Simulation summary

tetragonal Pb₂CsCl₅ (space group I4/mcm), p-type transport by r²SCAN + spin-orbit coupling → S at carrier concentration 1e+18 cm⁻³ and T = 300 K 758 uV/K, S at carrier concentration 1e+19 cm⁻³ and T = 300 K 559 uV/K, S at carrier concentration 1e+20 cm⁻³ and T = 300 K 361 uV/K, S at carrier concentration 1e+21 cm⁻³ and T = 300 K 166 uV/K